First-principles data

Formula & System & Theory & Remark & Result \\
\hline
InGaZnO$_{4}$ (R3m) with [Sc_In] = 7.7×10²⁰ cm⁻³ (6.25% of all In sites) & Ga/Zn layer-ordered crystal, periodic neutral dopants, pristine r2SCAN cell, no SOC & r2SCAN meta-GGA & not checked against measurements & VBM energy of the doped crystal relative to the pristine VBM, after alignment at the host cores -0.001 eV; fraction of spectral weight preserved at the valence band edge 100 %; VBM weight on Sc 0.0 %; ΔE$_{CBM}$ (doped minus undoped, host cores aligned) 0.071 eV; spectral weight retained by the conduction band edge 99 %; atom-projected weight of Sc at the conduction band edge E$_{C}$ 0.5 % \\
3C-SiC (F-43m) with As on 3.12% of the C sites (1.5×10²¹ cm⁻³) & periodic array of neutral dopants, at the undoped r2SCAN lattice, no spin-orbit coupling & TASK on r²SCAN geometries & not checked against measurements & VBM energy of the doped crystal relative to the pristine VBM, after alignment at the host cores 0.058 eV; fraction of spectral weight preserved at the valence band edge 91 %; VBM weight on As 7.4 %; ΔE$_{CBM}$ (doped minus undoped, host cores aligned) -0.138 eV; spectral weight retained by the conduction band edge 99 %; atom-projected weight of As at the conduction band edge E$_{C}$ 2.4 % \\